Calculated properties

DFT (r2SCAN) gives substitutional cadmium on the gallium site (site 2 of 4) in In2Ga4P5As (#156) (1/16 substitution) (remark: doubtful) a total spin moment per cell of 0.333 μB and a maximum spin magnetic moment on a single atom of 0.037 μB.
AM05+U predicts that substitutional arsenic on the oxygen site in antifluorite Li6CoO4 (1/16 substitution) has a total spin moment per cell of 13 μB and a maximum spin magnetic moment on a single atom of 2.658 μB.
DFT (LDA) gives substitutional zirconium on the lanthanum site in LaO2 (#71) (1/10 substitution) a total spin moment per cell of 1 μB and a maximum spin magnetic moment on a single atom of 0.340 μB.
WC gives a neutral P-on-Ga antisite (site 1 of 3) in In4Ga3P3As4 (Cm) (42-atom cell) (remark: doubtful) a total spin moment per cell of 0.186 μB and a maximum spin magnetic moment on a single atom of 0.020 μB.
DFT (r2SCAN) predicts that substitutional silicon on the aluminum site in AlB2N3 (#186) (12.5% Si doping) has a total spin moment per cell of 1 μB and a maximum spin magnetic moment on a single atom of 0.046 μB.
DFT (r2SCAN) gives the neutral phosphorus vacancy (site 1 of 8) in ordered Ga0.875Al0.125P (#160) (48-site supercell) (remark: doubtful) a total spin moment per cell of 1 μB and a maximum spin magnetic moment on a single atom of 0.108 μB.
DFT (LDA) predicts that substitutional cadmium on the lanthanum site (site 1 of 2) in C-type lanthanum oxide (1/16 substitution) has a total spin moment per cell of 0.999 μB and a maximum spin magnetic moment on a single atom of 0.101 μB.
DFT-PBEsol gives a neutral Se-on-In antisite (site 7 of 8) in a sheet of In8Te2Se3S3 (32-atom cell) a total spin moment per cell of 1 μB and a maximum spin magnetic moment on a single atom of 0.302 μB.
DFT (r2SCAN) gives substitutional tin on the gallium site in MnGaGe (#129) (1/8 substitution) (remark: doubtful) a total spin moment per cell of 25.64 μB.
DFT (r2SCAN) predicts that substitutional molybdenum on the magnesium site in antifluorite magnesium silicide (1/16 substitution) (remark: doubtful: the moment doesn't fit the electron count, so bands are partly filled on this k-mesh) has a total spin moment per cell of 3.037 μB and a maximum spin magnetic moment on a single atom of 1.784 μB.
hybrid DFT (HSE06) gives substitutional rhenium on the aluminum site in MnAl (manganese aluminum) (#221) (1/16 substitution) (remark: doubtful) a total spin moment per cell of 59.17 μB.
MGGAC predicts that a neutral Cr interstitial in TlCrC2O6 (R-3) (30-atom cell) has a total spin moment per cell of 15 μB and a maximum spin magnetic moment on a single atom of 4.154 μB.
rev-vdW-DF2 gives substitutional iron on the germanium site in GeSb2Te4 (GST124) (#160) (1/4 substitution) (remark: doubtful) a total spin moment per cell of 3.997 μB and a maximum spin magnetic moment on a single atom of 3.002 μB.
DFT-PBEsol predicts that the neutral lithium vacancy in Li2HgBr4 (#111) (28-site supercell) has a total spin moment per cell of 1 μB and a maximum spin magnetic moment on a single atom of 0.151 μB.
MS0 predicts that substitutional oxygen on the fluorine site in Na2TiF6 (sodium hexafluorotitanate) (#162) (1/18 substitution) has a total spin moment per cell of 1 μB and a maximum spin magnetic moment on a single atom of 0.747 μB.
DFT (r2SCAN) gives Br substituting for O in tetragonal zircon BiVO4 (I41/amd) (1 in 24) a total spin moment per cell of 1 μB and a maximum spin magnetic moment on a single atom of 0.700 μB.